Computed values

r2SCAN+rVV10 with HSE06 band edges run on single-layer ZrS3 on an Au(110) electrode (remark: this method failed a lab check: a barrier's change between two contacts, against spectra) finished: ΦBn = 0.105 eV, ΦBp = 1.92 eV